{"compound": "tetragonal ZnF₂ (110)/cubic Si (110) stack", "method": "r2SCAN+rVV10", "interfacial work of separation [J m⁻²]": 1.43, "d_min (film–substrate) [Å]": 1.71, "potential step due to the interface dipole [eV]": 0.434}
{"compound": "P63mc AlN(10-10) on Pna21 CdP2(100), fit 2", "method": "r2SCAN+rVV10", "interfacial work of separation [J m⁻²]": 1.35, "d_min (film–substrate) [Å]": 2.23, "potential step due to the interface dipole [eV]": -0.137}
{"compound": "cubic CaF₂ (110)/rhombohedral BiFeO₃ (112̄0) stack", "method": "r2SCAN+rVV10", "interfacial work of separation [J m⁻²]": 1.12, "d_min (film–substrate) [Å]": 2.27, "potential step due to the interface dipole [eV]": -0.668}
{"compound": "cubic Ca (100)/tetragonal NbPd₃ (001) stack", "method": "r2SCAN+rVV10", "interfacial work of separation [J m⁻²]": 2.57, "d_min (film–substrate) [Å]": 2.90, "contact potential [eV]": -1.53}
{"compound": "hexagonal Ti (101̄1)/triclinic Te₃SeO₈ (001) stack", "method": "r2SCAN+rVV10", "remark": "this method failed a lab check: work of separation", "interfacial work of separation [J m⁻²]": 6.87}
{"compound": "Fm-3m LaS(100) on I41/amd Mo2N(100), fit 2", "method": "r2SCAN+rVV10", "interfacial work of separation [J m⁻²]": 1.67, "d_min (film–substrate) [Å]": 2.62, "contact potential [eV]": -1.93}
{"compound": "cubic TiN (100)/cubic SrS (100) stack", "method": "r2SCAN+rVV10", "remark": "this method failed a lab check: work of separation", "interfacial work of separation [J m⁻²]": 0.587}
{"compound": "trigonal GaAsO₄ (0001)/hexagonal MoSe₂ (0001) stack", "method": "r2SCAN+rVV10", "interfacial work of separation [J m⁻²]": 0.311, "d_min (film–substrate) [Å]": 2.85, "potential step due to the interface dipole [eV]": 0.649}
{"compound": "cubic ZnTe (111)A/rhombohedral Bi₂GeTe₄ (0001) stack, fit 2", "method": "r2SCAN+rVV10", "interfacial work of separation [J m⁻²]": 0.358, "d_min (film–substrate) [Å]": 2.96, "potential step due to the interface dipole [eV]": 0.351}
{"compound": "cubic ZnS (100)/cubic CaO (100) stack", "method": "r2SCAN+rVV10", "interfacial work of separation [J m⁻²]": 0.911, "d_min (film–substrate) [Å]": 1.96, "potential step due to the interface dipole [eV]": 2.26}
{"compound": "cubic KI (100)/orthorhombic SrGd₂O₄ (001) stack", "method": "r2SCAN+rVV10", "interfacial work of separation [J m⁻²]": 0.441, "d_min (film–substrate) [Å]": 2.72, "potential step due to the interface dipole [eV]": -0.0691}
{"compound": "cubic ZrOS (110)/cubic BP (110) stack", "method": "r2SCAN+rVV10", "interfacial work of separation [J m⁻²]": 1.13, "d_min (film–substrate) [Å]": 1.96, "potential step due to the interface dipole [eV]": -0.482}